TiNi2 [Cmcm] / AM05 (remark: doubtful: it includes the strain energy of another functional's geometry) / enthalpy of formation: -0.42 eV atom⁻¹
PdAu5 [Cmmm] / PBEsol / enthalpy of formation: -0.06 eV atom⁻¹
ZnTa2O6 [P42/mnm], -1.5% uniaxial strain along [001] / r2SCAN (remark: without LO-TO splitting) / highest phonon wavenumber at q = 0 (without LO–TO splitting): 892 cm-1
Li4BaAs2 [R-3m] / r2SCAN / average volume per atom: 20.6 A^3/atom